Formula	Symmetry	Functional	Optical reflectivity R at 450 nm [%]	Optical reflectivity R at 550 nm [%]	Optical reflectivity R at 633 nm [%]	Optical reflectivity R at 650 nm [%]
CaMgCu$_{2}$Ga$_{2}$	P$\bar{3}$m1	r2SCAN	58	46	69	71
RuIr$_{3}$	Pm$\bar{3}$m	r2SCAN	75	74	74	74